Simulation summary

r2SCAN meta-GGA run on Sc2Pd2Si (C2/c) finished: Drude plasma frequency = 2.37 eV, r.m.s. Fermi speed = 2.84 ×10⁵ m/s, λ × ρ0 = 26.4 ×10⁻¹⁶ Ω m², lowest Drude plasma frequency = 2.02 eV, max. plasma freq. = 2.76 eV, ρλ along the most favorable axis = 20.7 ×10⁻¹⁶ Ω m²
r2SCAN meta-GGA run on La8Ni2C (C2/m) finished: Drude plasma frequency = 1.92 eV, r.m.s. Fermi speed = 2.05 ×10⁵ m/s, λ × ρ0 = 29.9 ×10⁻¹⁶ Ω m², lowest Drude plasma frequency = 1.69 eV, max. plasma freq. = 2.17 eV, ρλ along the most favorable axis = 23.9 ×10⁻¹⁶ Ω m²
r2SCAN meta-GGA run on NbMnGaC (P-3m1) finished: Drude plasma frequency = 3.68 eV, r.m.s. Fermi speed = 4.07 ×10⁵ m/s, λ × ρ0 = 17.0 ×10⁻¹⁶ Ω m², lowest Drude plasma frequency = 2.06 eV, max. plasma freq. = 4.26 eV, ρλ along the most favorable axis = 12.8 ×10⁻¹⁶ Ω m²
r2SCAN meta-GGA run on ScRuAuZn (Pmmm) finished: Drude plasma frequency = 3.47 eV, r.m.s. Fermi speed = 5.80 ×10⁵ m/s, λ × ρ0 = 25.2 ×10⁻¹⁶ Ω m², lowest Drude plasma frequency = 3.00 eV, max. plasma freq. = 3.85 eV, ρλ along the most favorable axis = 21.0 ×10⁻¹⁶ Ω m²
r2SCAN meta-GGA run on Sr3Ni6Sb4P2 (Immm) finished: Drude plasma frequency = 3.14 eV, r.m.s. Fermi speed = 3.26 ×10⁵ m/s, λ × ρ0 = 18.4 ×10⁻¹⁶ Ω m², lowest Drude plasma frequency = 1.85 eV, max. plasma freq. = 3.63 eV, ρλ along the most favorable axis = 14.2 ×10⁻¹⁶ Ω m²
r2SCAN meta-GGA run on BaCaPd2P2 (P-3m1) finished: Drude plasma frequency = 4.80 eV, r.m.s. Fermi speed = 5.64 ×10⁵ m/s, λ × ρ0 = 15.5 ×10⁻¹⁶ Ω m², lowest Drude plasma frequency = 1.33 eV, max. plasma freq. = 5.80 eV, ρλ along the most favorable axis = 11.5 ×10⁻¹⁶ Ω m²
r2SCAN meta-GGA run on Mg6Pd5Pt (Cmmm) finished: Drude plasma frequency = 6.40 eV, r.m.s. Fermi speed = 9.13 ×10⁵ m/s, λ × ρ0 = 11.7 ×10⁻¹⁶ Ω m², lowest Drude plasma frequency = 5.12 eV, max. plasma freq. = 7.04 eV, ρλ along the most favorable axis = 9.55 ×10⁻¹⁶ Ω m²
r2SCAN+rVV10 run on La4SbP2Se (P2/m) finished: Drude plasma frequency = 3.20 eV, r.m.s. Fermi speed = 6.44 ×10⁵ m/s, λ × ρ0 = 31.0 ×10⁻¹⁶ Ω m², lowest Drude plasma frequency = 3.12 eV, max. plasma freq. = 3.25 eV, ρλ along the most favorable axis = 30.4 ×10⁻¹⁶ Ω m²